DFT results

compound & space group & system & method & remark & result \\
\hline
scheelite-type lithium scandium tetrafluoride & - & (001) facet, t_film = 7.5 Å & HSE12s & - & calculated direct band gap 9.252 eV \\
HfCaLi2F8 & I-4 & Pb_Li defect (site 2 of 2), 1/4 substitution & DFT-HSE06 & - & substitution energy E_sub 5.84 eV \\
Ag4CaP2 & P42/mnm & - & DFT-PBEsol & - & atomic volume 17.9 Å³/atom \\
β-indium(III) sulfide & - & Ga_In defect (site 1 of 3), 1/16 substitution & DFT-r2SCAN & - & substitution energy E_sub 0.32 eV \\
VTiW2O8 & P2/m & - & HSE12s & not the ground state; doubtful: the run may have ended in a false, metastable or unconverged electronic or spin state & maximum local spin moment 1.694 Bohr magnetons \\
pseudobrookite magnesium dititanate & - & Co_Ti defect, 1/12 substitution & DFT-HSE06 & - & calculated electronic gap between occupied and empty levels 2.410 eV; net magnetic moment of the simulation cell (spin only) 5 Bohr magnetons; maximum local spin moment 3.286 Bohr magnetons \\
AgRuSrP & P4/nmm & (100) facet, t_film = 6.0 Å & DFT (LDA) & doubtful: it includes the strain energy of another functional's geometry & γ_surf 1.37 J m⁻² \\
zeta-Sn3Cu10 & P63/m & Li_Cu defect (site 1 of 4), 1/20 substitution & DFT (LDA) & - & N(E) within ~0.4 eV of EF 0.215 states/eV per atom \\
Fe2Co2Ni & I4mm & (110) surface, 6.9 Å film & DFT-PBEsol & - & electron work function 4.76 eV \\
ZnCoZrSc & F-43m & Hf_Sc defect, 1/8 substitution & PBEsol+DMFT & - & highest long-lived on-site d-electron moment in the paramagnetic (PM) phase 0.540 Bohr magnetons; largest equal-time local magnetic moment of any d shell 1.549 Bohr magnetons \\
CaRuRhC2 & I-4m2 & (100) surface, 14.8 Å film & DFT-PBEsol & - & electron work function 4.84 eV \\
RuGeSi & P4/nmm & (001) facet, t_film = 21.5 Å & DFT (LDA) & doubtful: it includes the strain energy of another functional's geometry & γ_surf 1.31 J m⁻² \\
Sn4Pt4Ba3 & I-43m & Sb_Sn defect, with 25% antimony & DFT-r2SCAN & - & N(E) within ~0.4 eV of EF 0.512 states/eV per atom \\
ZnHg2Te3 & P3m1 & Li_Hg defect (site 1 of 2), 1/8 substitution & DFT-PBEsol & - & calculated electronic gap between occupied and empty levels 0.000 eV \\
CaY2O4 & Cmcm & - & DFT-PBEsol & - & electron effective mass m* 0.81 m_0 \\
La4GeAs2 & I-42d & P_As defect, 1/8 substitution & DFT (LDA) & - & N(E) within ~0.4 eV of EF 0.774 states/eV per atom \\